First-principles data

CuCs4Br3 [Cmmm, #65] was studied in DFT (PBEsol), where its ΔH_f equals -1.26 eV atom⁻¹.
Within HSE06+D3(BJ), PtNa2IBr5 [P1, #1] is found to have a ΔH_f of -1.15 eV atom⁻¹.
ordered Cd0.25Zn0.75Te [Pmm2, #25] was studied in DFT (PBEsol), where its ΔH_f equals -0.39 eV atom⁻¹.
Within r2SCAN+D4, Cd7S4Se3 [Imm2, #44] is found to have a ΔH_f of -0.81 eV atom⁻¹.
InTlCu2Se4 [I-4, #82] was studied in DFT (PBEsol), where its ΔH_f equals -0.31 eV atom⁻¹.
W5HfTa2 [P-4m2, #115] was studied in revTPSS, where its ΔH_f equals -0.02 eV atom⁻¹.
ZrHfTl2S4Cl2 [Pm, #6] was studied in HSE06 hybrid DFT, where its ΔH_f equals -1.48 eV atom⁻¹.
Within r2SCAN meta-GGA, Sc3Ir2Ga [P4/mmm] is found to have a ΔH_f of -0.99 eV atom⁻¹.
AlCu2Ag [P-6m2, #187] was studied in HSE06 hybrid DFT (remark: doubtful: it includes the strain energy of another functional's geometry), where its ΔH_f equals -0.05 eV atom⁻¹.
Within HSE06 hybrid DFT, Mg2BeO3 [Imm2, #44] is found to have a ΔH_f of -2.64 eV atom⁻¹.
Ti2CSi [Pmn21] was studied in MS1, where its ΔH_f equals -0.47 eV atom⁻¹.
Within HSE06 hybrid DFT, Cu2AuLa3 [P4/mmm, #123] is found to have a ΔH_f of -0.35 eV atom⁻¹.
Hf2SiN [Immm] was studied in RPA@r2SCAN (remark: doubtful: it includes the strain energy of another functional's geometry), where its ΔH_f equals -0.43 eV atom⁻¹.
Sr3Al2S6 [I4/mmm] was studied in TM, where its ΔH_f equals -1.70 eV atom⁻¹.
Within HSE06 hybrid DFT, Ni2ScP2 [I4/mmm, #139] (remark: doubtful: it includes the strain energy of another functional's geometry) is found to have a ΔH_f of -1.06 eV atom⁻¹.
Within r2SCAN meta-GGA, PtTa [R-3m, #166] is found to have a ΔH_f of -0.36 eV atom⁻¹.
Within PET-OMAD-S (machine-learned potential), In2Ir [Fm-3m, #225] is found to have a ΔH_f of -0.12 eV atom⁻¹.
Within optB88-vdW, PbSc2HfO6 [R3] (remark: doubtful: it includes the strain energy of another functional's geometry) is found to have a ΔH_f of -3.33 eV atom⁻¹.
Ru2FeLaSr2O9 [P-3m1, #164] was studied in HSE06 hybrid DFT, where its ΔH_f equals -2.13 eV atom⁻¹.
Within AM05, SnZnAg2S3Se [P1, #1] is found to have a ΔH_f of -0.35 eV atom⁻¹.
Ti2S2SeTe [P3m1] was studied in DFT (PBEsol) (remark: doubtful: it includes the strain energy of another functional's geometry), where its ΔH_f equals -1.13 eV atom⁻¹.
Within DFT-LDA, LiCa2BiO [P4/mmm] is found to have a ΔH_f of -1.91 eV atom⁻¹.
Within PET-MAD-S 1.6 (machine-learned potential), Ca4Se3Te [I4/mmm] is found to have a ΔH_f of -2.20 eV atom⁻¹.
Within DFT (PBEsol), GaKGeSeS3 [P1, #1] is found to have a ΔH_f of -0.71 eV atom⁻¹.